First-principles data

ωB97X-D3(BJ) gives gaseous ClO2F⁺ (doublet, in loosely held pieces, cation of: fluorodioxochlorine) a minimum internuclear distance r_min(Cl–O) of 1.393 Å and a d(Cl–F) of 2.752 Å.